Computed values

| Compound | Case | Theory | Remark | Result |
|---|---|---|---|---|
| otherwise uncovered Si(001)-2×1 surface, one Ge atom buried just below the reacting site | reaction SiH2Cl* → SiHCl* + H* (decomposition of an adsorbed fragment; the group's H moves to a surface Si atom that is three or more bonds from its site, and its Si atom bonds to a surface Si atom that is two bonds from its site) at the two atoms of one dimer (Si-SiH2Cl and Si-Cl), 2.36 nm² cell | rev-vdW-DF2//r2SCAN+rVV10 | not checked against measurements; a bare dimer is flat rather than buckled in some state; the reference surface relaxed to a lower form | reaction energy -0.28 eV |
| reaction Mo(N(CH3)2)2* → Mo(CH3NCH2)(N(CH3)2)* + H* on Si-terminated Mo5Si3(110) | - | RPBE//rev-vdW-DF2 | this method puts whole depositions too far uphill | reaction energy (each species adsorbed separately) -0.46 eV |
| the reaction AlH3(N(CH3)3)* → AlH3* + N(CH3)3* on Pt(111) | - | RPBE//rev-vdW-DF2 | this method puts whole depositions too far uphill | reaction energy (each species adsorbed separately) -2.09 eV |
| the reaction HCOOH* → HCO* + OH* on Ir(111) precovered with 2.5 Me-amd per nm² | 1.61 nm² cell, Me-amd: N,N'-dimethylacetamidinate | r2SCAN+rVV10//rev-vdW-DF2 | not checked against measurements | reaction energy (each species adsorbed separately) 0.01 eV |
| a-SiO2 (4.1 F/nm²) | etch step (*O)3SiF + CH3F(g) → (*O)2SiF2 + *OCH3 (CH3F breaking the Si-O back bond), at the Si that starts bonded to F at 1.56, O at 1.61, O at 1.62 and O at 1.64 Å, whose 1.61 Å bond breaks, 1.45 nm² cell | HSE06-D3(BJ)//r2SCAN+rVV10 with a ωB97M-V cluster correction | not checked against measurements; one patch of a glass that a learned potential made; one site of one small amorphous model; other bonds change too; the surface is metastable, as it has a lower form | reaction energy (from the separated reactants to the product) 0.68 eV |
| the reaction CCC* → C2* + C* on Ru(10-15) precovered with 14.8 O per nm² | 1.35 nm² cell | r2SCAN+rVV10//rev-vdW-DF2 | not checked against measurements; the surface itself rearranges; the layer rearranges into a higher form than its reference, and a lower one may exist; the search may have missed a lower arrangement of the layer | reaction energy (each species adsorbed separately) -0.74 eV |
| bare Rh(111) | reaction SiMe3(NMe2) → SiMe3* + NMe2* (dissociative adsorption), 0.99 nm² cell | RPBE//r2SCAN+rVV10 | not checked against measurements; its electronic state is in doubt; r2SCAN+rVV10's magnetism here may be an artefact | reaction energy (from the separated reactants to the product, at the best site found) 0.33 eV |
| SiHCl2(ads) → SiHCl(ads) + Cl(ads) on C54-TiSi2(131) (Si/Ti termination, a < b < c) | - | rev-vdW-DF2 | not checked against measurements | reaction energy (each species adsorbed separately) -0.87 eV |
| ZrHBr3* + H* → ZrBr3* + H2* on Al-terminated D0₂₃-ZrAl3(110) | - | RPBE//rev-vdW-DF2 | this method puts whole depositions too far uphill | reaction energy (each species adsorbed separately) 0.85 eV |
| the reaction Ru(acac)2(CO)2* → Ru(acac)2(CO)* + CO* on Al-terminated RuAl(100) | acac: acetylacetonate | r2SCAN+rVV10//rev-vdW-DF2 | this method puts whole depositions too far uphill | reaction energy (each species adsorbed separately) -0.54 eV |
| the reaction dmap* + CH3CH2OH* → Hdmap* + CH3CH2O* on Ni(111) | Hdmap: 1-dimethylamino-2-propanol, dmap: 1-dimethylamino-2-propoxide | rev-vdW-DF2 | not checked against measurements | reaction energy (each species adsorbed separately) 0.21 eV |
| reaction Hf(MeCp)(CH3)* → Hf(CH3)* + (MeCp)* on Hf/N-terminated HfN(100) | - | optB88-vdW//rev-vdW-DF2 | this method puts whole depositions too far uphill | reaction energy (each species adsorbed separately) 1.19 eV |
| clean GaAs(110) surface | etch step *AsH2 + *AsH → *As + AsH3(g) (AsH3 forming from AsH2 and a neighbouring AsH; once the site has reacted with 3 HF), 1.35 nm² cell | rev-vdW-DF2//r2SCAN+rVV10 | not checked against measurements; the initial surface may have a lower form; the product's form varies between like surfaces; the reference surface relaxed to a lower form | reaction energy (to the separated products) 1.10 eV; reaction energy (to the adsorbed products, before desorption) 0.26 eV |
| reaction H2* → 2 H* on Al-terminated θ-CuAl2(001) precovered with 7.5 I per nm² | 1.46 nm² cell | optB88-vdW//rev-vdW-DF2 | not checked against measurements; the surface itself rearranges; may include a further rebuilding of the surface | reaction energy (each species adsorbed separately) 0.31 eV |
| OSG network (SiCOH) of composition Si30C10O55H30 with a third as many CH3 groups as silicon atoms | reaction Si-CH3 + CH3OH → Si-OCH3 + CH4 of one molecule with one Si-CH3 bond, at one 1.83 Å bond picked as typical, with the attacked Si bonded to O at 1.61, O at 1.63, O at 1.65 and C at 1.83 Å, and the leaving C to 3 H and 1 Si at angles of 110°, 111° and 112° to the bond | r2SCAN on r2SCAN+rVV10 geometries | the same calculation in r2SCAN+rVV10 missed its lab check on reaction energies; the glass is a bond-switching model | reaction energy (from the free gas and the empty glass, with the by-product removed to the gas, negative if favourable) -1.19 eV |
| otherwise clean germanium (001)-(2×1) surface | reaction Cl* + H* → HCl(g) (recombinative desorption) at facing atoms of two dimer rows (Ge-Cl and Ge-H), 2.56 nm² cell | rev-vdW-DF2//r2SCAN+rVV10 | not checked against measurements | reaction energy (to the separated products) 1.33 eV; reaction energy (to the adsorbed products, before desorption) 1.00 eV; desorption energy of the gaseous product 0.33 eV |
| amorphous Hf2Si2O5N2 | reaction Hf-O + HCl → Hf-Cl + H-O of one molecule with one Hf-O bond, lowest found in a search over such bonds | r2SCAN on r2SCAN+rVV10 geometries | the same calculation in r2SCAN+rVV10 missed its lab check on reaction energies; a learned potential made the glass; the search is unsure in glasses with a metal; the attacked bond doesn't fully break | reaction energy (from the free gas and the empty glass, negative if favourable) -1.51 eV |
| Si(110), with one H on each top Si atom | etch step (*Si)(*SiH)2SiH + Cl2(g) → (*Si)(*SiH)SiHCl + *SiHCl (Cl2 breaking the Si-Si chain bond), 1.25 nm² cell | r2SCAN+rVV10 | not checked against measurements | reaction energy (from the separated reactants to the product) -2.14 eV; reaction energy (from the separated reactants to the product, at the best site found) -2.59 eV |
| HI(ads) → H(ads) + I(ads) on Co/Si-terminated CoSi(100) with a preadsorbed I coverage of 6.0 nm⁻² | 1.17 nm² cell | RPBE//rev-vdW-DF2 | not checked against measurements | reaction energy (each species adsorbed separately) 0.43 eV |
| (NH2 + H)/GaN(10-10) (1 NH2 per top Ga site, 1 H per top N site) | etch step *NH + HI(g) → I (held as an anion, near the surface but with no covalent bond to it) + *NH-H (HI splitting its H-I bond), 0.99 nm² cell | RPBE//r2SCAN+rVV10 | not checked against measurements; other bonds change too | reaction energy (from the separated reactants to the product) -1.12 eV |
| clean Cu(111) | reaction AlMe* → Al* + Me* (further dissociation; following AlMe3 → AlMe2* + Me* and then AlMe2* → AlMe* + Me*; the grafted Al is bonded to three Cu of the surface), 0.88 nm² cell | rev-vdW-DF2//r2SCAN+rVV10 | not checked against measurements | reaction energy 1.35 eV; reaction energy (to the product, at the best site found) 0.55 eV |
| *CH3CH2I → *C2H5 + *I on Mo(110) predosed with bromine to 5.3 atoms nm⁻² | 1.12 nm² cell | rev-vdW-DF2 | not checked against measurements; the layer rearranges into a higher form than its reference, and a lower one may exist | reaction energy (each species adsorbed separately) -1.27 eV |
| SiI3* dissociation to SiI2* + I* on the Ti5Si3(0001) surface exposing both Si and Ti | - | rev-vdW-DF2 | not checked against measurements; the program warned about an electronic state | reaction energy (each species adsorbed separately) -1.45 eV |
| SiClF(ads) → SiF(ads) + Cl(ads) on HfSi(210) (Si termination, b < c < a setting) | - | r2SCAN+rVV10//rev-vdW-DF2 | not checked against measurements | reaction energy (each species adsorbed separately) 0.03 eV |
| the reaction CH3N* → CH2N* + H* on Al-terminated Ni2Al3(10-11) | - | optB88-vdW//rev-vdW-DF2 | not checked against measurements | reaction energy (each species adsorbed separately) -0.02 eV |
| H-terminated 4H-SiC(0001) (one H per surface Si atom) | etch step (*C)SiF3 + HF(g) + H2O(g) → *CH + H2O(g) + SiF4(g) (HF breaking the last Si-C back bond, with H2O as the proton's relay; once the site has reacted with 2 HF), 0.98 nm² cell | HSE06-D3(BJ)//r2SCAN+rVV10 with a ωB97M-V cluster correction | not checked against measurements; may include the relief of strain in an etched pit; on the hexagonally stacked one of this polytype's two terraces | reaction energy (from the separated reactants to the separated products) -3.00 eV; reaction energy (from the separated reactants to the adsorbed products, before desorption) -3.66 eV; desorption energy of both gaseous products 0.66 eV |
| the reaction ScBr* → Sc* + Br* on Sc/Si-terminated ScSi(010) (axes c < a < b) | - | r2SCAN+rVV10//rev-vdW-DF2 | this method puts whole depositions too far uphill | reaction energy (each species adsorbed separately) 0.64 eV |
| the reaction Al(dmap)I2* → Al(dmap)I* + I* on Al/Cu-terminated η2-CuAl(001) (axes b < c < a) | dmap: 1-dimethylamino-2-propoxide | rev-vdW-DF2 | this method puts whole depositions too far uphill | reaction energy (each species adsorbed separately) -0.21 eV |
| HfO2 in non-crystalline form | reaction Hf-O + H2S → Hf-SH + H-O of one molecule with one Hf-O bond, at one 2.28 Å bond picked as typical, with the attacked Hf bonded to 8 O, and the leaving O to 4 Hf at angles of 90°, 97° and 100° to the bond | PBE0-D3(BJ) on r2SCAN+rVV10 geometries | the same calculation in r2SCAN+rVV10 missed its lab check on reaction energies; a learned potential made the glass; other bonds change too; the search is unsure in glasses with a metal; the molecule falls apart with no barrier; includes a lasting rearrangement of the glass | reaction energy (from the free gas and the empty glass, negative if favourable) 4.09 eV |
| reaction SiH3CH3* → CH3* + SiH3* on Si-terminated PtSi(011) (axes b < a < c) precovered with 4.4 PF3 per nm² | 1.58 nm² cell | r2SCAN+rVV10//rev-vdW-DF2 | not checked against measurements; the layer rearranges into a lower form than its reference; an adsorbed state may be short-lived; the search may have missed a lower arrangement of the layer | reaction energy (each species adsorbed separately) -1.57 eV |
| decomposition of surface-bound ZnCl2 to surface-bound ZnCl and chlorine adatom on W(110) | - | rev-vdW-DF2 | this method puts whole depositions too far uphill | reaction energy (each species adsorbed separately) -0.85 eV |
| the reaction Mo(N(CH3)2)4* + H* → Mo(N(CH3)2)3* + HN(CH3)2* on Mo/Si-terminated tetragonal MoSi2(110) | - | rev-vdW-DF2 | this method puts whole depositions too far uphill | reaction energy (each species adsorbed separately) -0.89 eV |